When the (100) surface of BaIn2Te4 (P4/nbm) (12.7 Å film) is calculated with HSE12, the electron affinity is 3.90 eV.

We ran HSEsol on a (0001) thin film of LaBr3 (lanthanum bromide) (~11 Å thick, outermost Br replaced by Cl) and found that its electron affinity is 2.53 eV.

When a (10-10) slab of Pd-Ni-Au compound Pd2NiAu (R-3m) (7.9 Å thick) is calculated with HSE (remark: doubtful: the cells may be in different spin or electronic states, so their differences needn't come from the stated change), the net magnetic moment is 0.41 μB per atom.

When Ga1 In2 Se1 Te2 (I4mm) is calculated with r²SCAN, the volume is 27.1 Å³ per atom.

We ran HSE on Al3 As1 In1 P1 Sb2 (Amm2) and found that its volume is 26.6 Å³ per atom.

We ran HSE on a substitutional Au impurity at the Cd site (Au_{Cd}) in As4 Cd2 Ge1 (Pnma) (substitution level 1/8) (remark: doubtful: it includes the strain energy of another functional's geometry) and found that its substitution energy is 0.83 eV.

We ran HSE on a neutral missing Al atom (v_{Al}) in Al2 As1 In2 Sb3 (P-4m2) (32-atom cell, chemical potentials of the pure elements) (remark: doubtful: it includes the strain energy of another functional's geometry) and found that its formation energy is 3.56 eV.

When L12 MgPt3 is calculated with GGA-PBEsol, the bulk modulus is 213 GPa.

When the (100) surface of Au2AgIn (I-4m2) (8.2 Å film) is calculated with GGA-PBEsol, the work function is 4.57 eV.

We ran r²SCAN on a (010) slab of RuBiSb (ruthenium bismuth antimonide) (P21/c) (13.6 Å thick) and found that its electron affinity is 4.52 eV.

When a (101) slab of V-Au compound VAu3 (P4/nmm) (9.1 Å thick) is calculated with r2SCAN+SOC (remark: doubtful: it includes the strain energy of another functional's geometry), the surface energy is 1.28 J/m².

When an ultrathin sheet of CaBi2S4 (calcium bismuth sulfide) (R-3m) (thickness 1 layer) is calculated with HSE06+D3, the electron affinity is 4.67 eV.

We ran GGA-PBEsol on a (100) slab of BaAg2Ge2 (barium silver germanide) (I4/mmm) (4.6 Å thick) and found that its work function is 3.47 eV.

When a substitutional I impurity at the S site (I_{S}) (site 2 of 3) in Pb8 S7 Se1 (Cmmm) (substitution level 1/14) is calculated with GGA-PBEsol, the calculated gap between filled and empty levels is 0.000 eV.

We ran GGA-PBEsol on a (001) slab of PuB12 (plutonium boride) (Fm-3m) (7.4 Å thick) and found that its mean distance to the nearest neighbour is 1.743 Å, its distance between the film's outermost nuclei is 5.968 Å and its shortest distance between two atoms is 1.633 Å.

When the V-Co compound V2Co (I4/mcm) is calculated with GGA-PBEsol, the density of states within about 0.4 eV of the Fermi level is 1.181 states/eV per atom and the highest zone-centre vibration of the computed cell is 395.2 cm⁻¹.